DFT results

Ge3 Lu1 Ni1 (Cmmm), r2SCAN structure, axes c < a < b by r²SCAN + Boltzmann transport with a constant mean free path (remark: not checked against measurements) → transverse Lorentz-force magnetoresistance Δρ/ρ (mean over three axes, B × MFP = 100 T nm) 2.4 %, transverse Lorentz-force magnetoresistance Δρ/ρ (mean over three axes, B × MFP = 1000 T nm) 63 %, three-axis-averaged longitudinal orbital magnetoresistance at Bλ = 100 T·nm 0.87 %, three-axis-averaged longitudinal orbital magnetoresistance at Bλ = 1000 T·nm 15 %
amorphous phase of In-Ga-Zn-O with 5:1:6 cation stoichiometry, Zn atom (bonded to 3 O; to 4 O without the defect; 3.19 Å from the defect) at an O vacancy (charge +2; the missing O was bonded to 1 In, 1 Ga and 1 Zn; nearest metals Zn at 2.4 Å, Ga at 2.7 Å, In at 2.8 Å, Zn at 3.2 Å and Zn at 3.3 Å) by r²SCAN (remark: such values missed their lab check; a learned potential made the glass) → ⁶⁷Zn NMR quadrupolar coupling parameter C_Q 56.6 MHz, quadrupole asymmetry parameter η 0.42